crystal & system & functional & remark & log₁₀ of the barrier-crossing rate (s⁻¹ per free site) from the gas phase at 25 °C and 1 Torr & log₁₀ of the barrier-crossing rate (s⁻¹ per free site) from the gas phase at 250 °C and 1 Torr & log₁₀ of the barrier-crossing rate (s⁻¹ per free site) from the gas phase at 600 °C and 1 Torr \\
\hline
OH-terminated α-quartz SiO₂(0001) (geminal silanols, 9.7 OH/nm²) & etch step (*O)2SiF2 + HBr(g) → (*O)SiBrF2 + *OH (HBr breaking the Si-O back bond), computational cell spanning 1.44 nm² in the surface plane & transition-state theory on RPBE//r2SCAN+rVV10 & r2SCAN+rVV10 missed its lab check on barriers & -30.8 & -16.9 & -9.4 \\